First-principles data

C₂₀H₄₀CuN₆O₆ in P1̄ was studied in r2SCAN+rVV10, where its electrons per atom (filled shells, C 2p) equals 2.9, its band centre from the valence band top (filled shells, C 2p) equals -5.73 eV, its electrons per atom (filled shells, O 2p) equals 4.5 and its band centre from the valence band top (filled shells, O 2p) equals -4.08 eV.
Within r2SCAN, ZnCa₂Ba in I4/mmm is found to have an electrons per atom (filled shells, Ba 5p) of 6.0, a band centre from the Fermi level (filled shells, Ba 5p) of -13.91 eV, an electrons per atom (filled shells, Zn 3d) of 10 and a band centre from the Fermi level (filled shells, Zn 3d) of -7.13 eV.
Hf₅Ge₃N in P6₃/mcm was studied in r2SCAN, where its electrons per atom (filled shells, Hf 5d) equals 3.0, its band centre from the Fermi level (filled shells, Hf 5d) equals -2.70 eV, its electrons per atom (filled shells, Ge 4s) equals 1.3, its band centre from the Fermi level (filled shells, Ge 4s) equals -9.36 eV, its electrons per atom (filled shells, Ge 4p) equals 3.0 and its band centre from the Fermi level (filled shells, Ge 4p) equals -3.27 eV.
AuAgSrBa in F4̄3m was studied in r2SCAN, where its electrons per atom (filled shells, Ba 5p) equals 6.0, its band centre from the Fermi level (filled shells, Ba 5p) equals -14.06 eV, its electrons per atom (filled shells, Ag 4d) equals 9.9, its band centre from the Fermi level (filled shells, Ag 4d) equals -5.00 eV, its electrons per atom (filled shells, Au 5d) equals 9.9 and its band centre from the Fermi level (filled shells, Au 5d) equals -4.44 eV.
Within r2SCAN+rVV10, C₂₀H₃₀N₄O₁₀ in P1̄ is found to have an electrons per atom (filled shells, N 2p) of 3.0 and a band centre from the valence band top (filled shells, N 2p) of -5.37 eV.
Within r2SCAN, NiBa₂Po₃O₁₂ in R3̄m is found to have an electrons per atom (filled shells, Ba 5p) of 6.0, a band centre from the Fermi level (filled shells, Ba 5p) of -12.80 eV, an electrons per atom (filled shells, Ni 3d) of 8.0, a band centre from the Fermi level (filled shells, Ni 3d) of -2.64 eV, an electrons per atom (filled shells, Po 6p) of 1.4 and a band centre from the Fermi level (filled shells, Po 6p) of -5.98 eV.
Within r2SCAN, LaPdPtIn in P-6m2 is found to have an electrons per atom (filled shells, Pt 5d) of 9.0, a band centre from the Fermi level (filled shells, Pt 5d) of -3.22 eV, an electrons per atom (filled shells, In 5s) of 1.2, a band centre from the Fermi level (filled shells, In 5s) of -6.12 eV, an electrons per atom (filled shells, In 5p) of 2.0 and a band centre from the Fermi level (filled shells, In 5p) of -2.99 eV.
Within r2SCAN+U, CoFe₂V₃P₆O₂₄ in P1 is found to have an electrons per atom (filled shells, P 3p) of 1.0, a band centre from the valence band top (filled shells, P 3p) of -6.62 eV, an electrons per atom (filled shells, O 2p) of 5.0 and a band centre from the valence band top (filled shells, O 2p) of -4.44 eV.
Sr3Pt2Zn3 in Cmcm was studied in r2SCAN, where its electrons per atom (filled shells, Pt 5d) equals 9.5, its band centre from the Fermi level (filled shells, Pt 5d) equals -3.11 eV, its electrons per atom (filled shells, Zn 3d) equals 10 and its band centre from the Fermi level (filled shells, Zn 3d) equals -7.38 eV.
Au₅Ba₆As in Immm was studied in r2SCAN, where its electrons per atom (filled shells, As 4p) equals 4.9 and its band centre from the Fermi level (filled shells, As 4p) equals -1.79 eV.
Sn₆PdCa in Amm2 was studied in r2SCAN, where its electrons per atom (filled shells, Pd 4d) equals 9.3, its band centre from the Fermi level (filled shells, Pd 4d) equals -3.43 eV, its electrons per atom (filled shells, Sn 5s) equals 1.6, its band centre from the Fermi level (filled shells, Sn 5s) equals -6.84 eV, its electrons per atom (filled shells, Sn 5p) equals 2.6 and its band centre from the Fermi level (filled shells, Sn 5p) equals -3.12 eV.
UTl₂KCl₆ in C2/m was studied in r2SCAN+U, where its electrons per atom (filled shells, K 3p) equals 6.0, its band centre from the valence band top (filled shells, K 3p) equals -14.14 eV, its electrons per atom (filled shells, Tl 6s) equals 2.0, its band centre from the valence band top (filled shells, Tl 6s) equals -5.63 eV, its electrons per atom (filled shells, Tl 6p) equals 0.6 and its electrons per atom (filled shells, U 6d) equals 1.6.
Ga₂NiAc in Cmmm was studied in r2SCAN, where its electrons per atom (filled shells, Ga 4s) equals 1.1, its band centre from the Fermi level (filled shells, Ga 4s) equals -6.39 eV, its electrons per atom (filled shells, Ga 4p) equals 2.2 and its band centre from the Fermi level (filled shells, Ga 4p) equals -2.62 eV.
Within r2SCAN, Ga₄Cu₃PdCa₂ in P4̄m2 is found to have an electrons per atom (filled shells, Ga 4p) of 2.6 and a band centre from the Fermi level (filled shells, Ga 4p) of -2.69 eV.
HgSr₂O₂Br₂ in C2/m was studied in r2SCAN, where its electrons per atom (filled shells, Hg 5d) equals 9.7, its band centre from the valence band top (filled shells, Hg 5d) equals -5.30 eV, its electrons per atom (filled shells, O 2p) equals 5.3, its band centre from the valence band top (filled shells, O 2p) equals -1.14 eV, its electrons per atom (filled shells, Br 4p) equals 5.7 and its band centre from the valence band top (filled shells, Br 4p) equals -1.37 eV.
Within r2SCAN, LaLuNi2Si4 in Amm2 is found to have an electrons per atom (filled shells, Lu 4f) of 14, a band centre from the Fermi level (filled shells, Lu 4f) of -5.05 eV, an electrons per atom (filled shells, Ni 3d) of 8.9, a band centre from the Fermi level (filled shells, Ni 3d) of -2.59 eV, an electrons per atom (filled shells, Si 3p) of 2.9 and a band centre from the Fermi level (filled shells, Si 3p) of -3.71 eV.